F-43m ScAuSn(110) on Fd-3m Si(110) | r²SCAN+rVV10 | W_sep 2.26 J/m2 | minimum interfacial distance 2.47 Å | potential step due to the interface dipole -0.850 eV
trigonal Se (101̄0)/orthorhombic Si₂N₂O (010) stack | r²SCAN+rVV10 | W_sep 0.673 J/m2 | minimum interfacial distance 2.53 Å | potential step due to the interface dipole -1.25 eV
hexagonal CuAlO₂ (101̄0)/cubic KZnF₃ (100) stack | r²SCAN+rVV10 | W_sep 1.05 J/m2 | minimum interfacial distance 1.87 Å | potential step due to the interface dipole 1.21 eV
Ga (010)–WC-terminated W₂C (110) interface | r²SCAN+rVV10 | W_sep 3.00 J/m2 | adhesion work (no more than twice the surface energy of the metal) 2.64 J/m2 | contact angle 0 deg | interface spacing 1.22 Å
film of cubic HoN (100) on cubic Si (100) | r²SCAN+rVV10 with HSE06 band edges (remark: 4f levels left out) | barrier height for holes going from HoN to Si -0.638 eV | barrier height for electrons going from Si to HoN -0.925 eV
La3Ir on amorphous SiO2 | r²SCAN with HSE06 band edges (remark: a learned potential made the glass; doubtful) | p-SBH 6.30 eV
P42/mnm GeO2(100) on C2/m Sc2Si2O7(010), fit 2 | r²SCAN+rVV10 | W_sep 0.452 J/m2 | minimum interfacial distance 2.30 Å | potential step due to the interface dipole -0.121 eV
Pnma InSbS3(001) on Fm-3m SrO(100) | r²SCAN+rVV10 | W_sep 0.297 J/m2 | minimum interfacial distance 2.99 Å | potential step due to the interface dipole 0.667 eV
TcTa (Pm3̄m, #221) | r2SCAN | shear modulus μ 142 GPa | elastic modulus 364 GPa
film of rhombohedral Sr₂NI (112̄0) on hexagonal MoTe₂ (0001), lattice match 2 | r²SCAN+rVV10 with HSE06 band edges | barrier height for holes going from Sr₂NI to MoTe₂ 0.384 eV | barrier height for electrons going from MoTe₂ to Sr₂NI 1.97 eV
film of hexagonal CuAlO₂ (101̄0) on cubic AlAs (100) | r²SCAN+rVV10 with HSE06 band edges | barrier height for holes going from CuAlO₂ to AlAs -1.40 eV | barrier height for electrons going from AlAs to CuAlO₂ 0.126 eV
film of orthorhombic Co₂Si (101) on hexagonal SrCuAs (112̄0) | r²SCAN+rVV10 with HSE06 band edges (remark: this method failed a lab check: a barrier's change between two metals on one substrate) | n-SBH 0.339 eV | p-SBH 0.186 eV
In2GeSe (I-42d) | r²SCAN+rVV10 | density ρ 5.42 g cm⁻³ | energy relative to competing phases 15 meV per atom | cohesion energy 3.33 eV atom⁻¹
amorphous Nd0.7Al0.3O1.5 on 4H-SiC | r2SCAN (remark: a learned potential made the glass) | gate insulator density ρ_ins 5.80 g cm⁻³ | gate dielectric optical permittivity ε_opt 3.73
a-Ti₀.₆Hf₀.₄O₁.₇₁N₀.₁₉ on top of 4H-SiC | dielectric-dependent PBE0 (remark: a learned potential made the glass) | calculated Eg,ins 4.29 eV
Ni₃MnGe₂ (P6₃/mmc, #194) | r2SCAN | formation enthalpy -0.27 eV atom⁻¹